We ran PBEsol at r2SCAN's lattice on the (C_Al–Si_Al) defect complex in corundum (Al₂O₃) (defect charge +1, C3 point symmetry) and found that its mean distance from C to 3 O neighbours (for the defect's C) is 1.395 Å and its mean distance from Si to 3 O neighbours (for the defect's Si) is 1.766 Å.
We ran DFT-HSE06 on the (B_Mg–F_O) defect complex in rock-salt MgO (charge +1, spin 1/2, about Cs symmetry, nucleus: O with 6 Mg at 2.04 to 2.13 Å, 4.19 Å from the atom with the most spin, mean of 2 alike) and found that its isotropic ¹⁷O hyperfine coupling a is -4.90 MHz, its axial ¹⁷O hyperfine coupling b (A∥ = a + 2b) is -0.37 MHz, its quadrupole coupling eQVzz/h of ¹⁷O is -0.22 MHz, its field-gradient asymmetry η is 0.34, its net spin on the atom (in its Voronoi cell) is 0.003 electrons and its net s spin on the atom (in its PAW sphere) is 0.001 electrons.
We ran r2SCAN+rVV10 on a neutral Te atom on Ge's site in Ge(110):Cl (1.36 nm² supercell) (remark: this method missed its lab check; includes the strain of a crowded layer) and found that its segregation energy from the sixth atomic layer to the top atomic layer (negative if favourable) is -1.78 eV, its segregation energy from the sixth atomic layer to the third atomic layer (negative if favourable) is -0.57 eV, its segregation energy from the sixth atomic layer to the fourth atomic layer (negative if favourable) is -0.17 eV and its segregation energy from the sixth atomic layer to the top atomic layer, with that site's Cl gone to the gas as ½ Cl2 (negative if favourable) is -0.51 eV.
We ran LAK on r2SCAN geometries on a Zn atom (bonded to 4 O; 2.05 Å from the defect) at an O vacancy with one H 3.6 Å away (charge -1; as H on metal; the missing O was bonded to 1 In and 3 Zn; the metals nearest to the vacant site are In at 2.0 Å, Zn at 2.1 Å, In at 2.4 Å, In at 2.6 Å and Zn at 3.1 Å) in amorphous In-Zn oxide (In:Zn = 1:1) (remark: such values missed their lab check; a learned potential made the glass; it may ionize in a larger cell; metals trap two of the electrons, and in HSE06 such forms are almost never as stable as charge +1) and found that its quadrupole coupling C_Q of ⁶⁷Zn is 18.5 MHz.
When Ta(CH₃O)₃Cl₂ + CH₃OH → Ta(CH₃O)₄Cl + HCl (gas-phase protonolysis) is calculated with r2SCAN-D4//ωB97X-D3(BJ) (remark: the same calculation in ωB97M-V missed its lab check on activation energies; the saddle lies below the separated products), the activation enthalpy at 298 K (from separated reactants, singlet path) is -17.0 kJ/mol.
We ran PBEsol ΔSCF on r2SCAN+rVV10 geometries on a surface Mo atom (bonded to 10 Mo, and to C of the adsorbate; level with the adsorbate-free surface's top heavy atom; one of 2 alike) beside intact adsorbed SiPh(OMe)3 on uncovered (110) face of molybdenum (θ = 0.65 nm⁻²) (remark: its lab check passed, but had no case like this) and found that its core-level Mo 3d5/2 binding energy (from the Fermi level, calibrated to one measured line) is 227.68 eV and its core-level Mo 3d5/2 binding-energy shift (relative to the substrate's own line) is -0.21 eV.
When an O atom (bonded to 1 In and 4 Zn; 3.61 Å from the defect) at interstitial H (charge +1; as a hydroxyl; nearest metals Ga at 2.4 Å, Ga at 2.5 Å, Zn at 2.6 Å, Zn at 2.7 Å and Ga at 2.9 Å) in amorphous In-Ga-Zn oxide (In:Ga:Zn = 1:3:6) is calculated with LAK on r2SCAN geometries (remark: such values missed their lab check; a learned potential made the glass), the quadrupole coupling C_Q of ¹⁷O is 1.33 MHz.
We ran LAK ΔSCF on r2SCAN geometries on an N atom (bonded to 5 Ti at 2.07 to 2.20 Å; 3.1 Å from the defect's centre; in the electrode's outer plane) at N on O's site (1.9 Å into the amorphous Al2O3 from the electrode's outer plane) in a stack of TiN(001)/a-Al₂O₃/TiN(001) MIM structure with 5.2 added oxygen atoms per nm² (remark: atoms' shifts narrowly missed their lab check; one small model of the interface; the stack has a lower, rebuilt form) and found that its core-level N 1s binding energy (from the Fermi level, calibrated to one measured line) is 396.33 eV and its core-level N 1s binding-energy shift (relative to the mean line inside the electrode without the defect) is -0.91 eV.